Bi substituting for W (Bi_W) in 2H-WSe2 was studied in r2SCAN+rVV10 (remark: this charge state isn't settled), where its distance from the Bi atom to its nearest neighbour, Se (charge +1) equals 2.72 Å, its displacement of the Bi atom from the lattice site (charge +1) equals 0.09 Å, its distance from the Bi atom to its nearest neighbour, Se (charge 0) equals 2.70 Å, its displacement of the Bi atom from the lattice site (charge 0) equals 0.24 Å, its distance from the Bi atom to its nearest neighbour, Se (charge -1) equals 2.72 Å and its displacement of the Bi atom from the lattice site (charge -1) equals 0.25 Å.